Computed values

We ran r²SCAN+rVV10 on CdSb$_2$ (space group Pna2$_1$) and found that its electron band mass is 0.17 m_0.